First-principles data

Calculations on AlIrZrMg (space group F-43m) with LDA yield an average electron effective mass of 1.20 m_e. With rVV10, we obtain for ordered TiS0.4Se1.2Te0.4 (space group P3m1) a bulk modulus B0 of 36 GPa. Calculations on Sr2SiF8 (space group C2/m) with r²SCAN (remark: doubtful) yield a harmonic mean of the directional hole effective masses of 2.743 m_e. With r²SCAN, we obtain for Ga3N2As (space group P3m1) ((10-10) plane strained biaxially by +2%) (remark: doubtful) an E_strain of 8.891 meV atom⁻¹.